{"formula": "Ti2VO4", "sg": "Fdd2", "xc": "PBEsol", "electronic density of states near the Fermi level (within about 0.4 eV) [states/eV per atom]": 0.526, "spin polarisation in the vicinity of the Fermi level [%]": -17.13, "largest local spin magnetic moment μ_spin [μ_B]": 1.056}
{"formula": "monoclinic ordered Hf0.25Ti0.75Ge0.5Si1.5", "sg": "C2", "case": "substitutional As impurity at the Ge site (10-fold site), 1 out of 6", "xc": "HISS", "electronic density of states near the Fermi level (within about 0.4 eV) [states/eV per atom]": 0.245}
{"formula": "Sr2Ir2CuSi3", "sg": "Amm2", "xc": "HSE06", "electronic density of states near the Fermi level (within about 0.4 eV) [states/eV per atom]": 0.311}
{"formula": "orthorhombic As2La4O4P2Pd3Pt", "sg": "Fmm2", "xc": "MS-B86bl", "electronic density of states near the Fermi level (within about 0.4 eV) [states/eV per atom]": 0.376}
{"formula": "tetragonal Co2PrSi2", "sg": "I4/mmm", "xc": "PBEsol", "electronic density of states near the Fermi level (within about 0.4 eV) [states/eV per atom]": 1.801, "spin polarisation in the vicinity of the Fermi level [%]": 56.93, "largest local spin magnetic moment μ_spin [μ_B]": 1.823}
{"formula": "trigonal CMo4N4Ta", "sg": "P3m1", "xc": "PBEsol", "electronic density of states near the Fermi level (within about 0.4 eV) [states/eV per atom]": 0.397}
{"formula": "tetragonal C6Cs2FeMnN6", "sg": "I4/mmm", "xc": "PBEsol", "electronic density of states near the Fermi level (within about 0.4 eV) [states/eV per atom]": 0.266, "spin polarisation in the vicinity of the Fermi level [%]": -90.58, "largest local spin magnetic moment μ_spin [μ_B]": 0.761}
{"formula": "orthorhombic AsP3Pd2Sr", "sg": "Imm2", "xc": "PBEsol", "electronic density of states near the Fermi level (within about 0.4 eV) [states/eV per atom]": 0.254, "Voigt–Reuss–Hill shear modulus [GPa]": 29.25, "E_VRH [GPa]": 79.76, "highest phonon frequency at q = 0 for the cell used in the calculation [cm^-1]": 481.0, "polycrystalline Poisson's ratio ν (Hill average)": 0.363, "polycrystalline P-wave velocity [km/s]": 4.935}
{"formula": "orthorhombic Ca6SnZn5", "sg": "Immm", "xc": "r2SCAN+D3(BJ)", "electronic density of states near the Fermi level (within about 0.4 eV) [states/eV per atom]": 0.518}
{"formula": "rock-salt NiO", "case": "substitutional C impurity at the O site, 1 out of 16", "xc": "PBEsol", "remark": "not the ground state; doubtful: the moment doesn't fit the electron count, so bands are partly filled on this k-mesh", "electronic density of states near the Fermi level (within about 0.4 eV) [states/eV per atom]": 0.626, "spin polarisation in the vicinity of the Fermi level [%]": -4.51, "net spin magnetic moment per cell [μ_B]": 6.944, "largest local spin magnetic moment μ_spin [μ_B]": 1.278}
{"formula": "tetragonal Ga2Mg", "sg": "I4/mmm", "case": "substitutional Al impurity at the Mg site, 1 out of 9", "xc": "HSE12", "remark": "doubtful", "electronic density of states near the Fermi level (within about 0.4 eV) [states/eV per atom]": 0.334}
{"formula": "La2Fe2GeSi", "sg": "P4mm", "case": "neutral Fe-on-Ge antisite, 24-atom cell", "xc": "PBEsol", "electronic density of states near the Fermi level (within about 0.4 eV) [states/eV per atom]": 0.970, "spin polarisation in the vicinity of the Fermi level [%]": -3.44, "net spin magnetic moment per cell [μ_B]": 2.861, "largest local spin magnetic moment μ_spin [μ_B]": 2.110}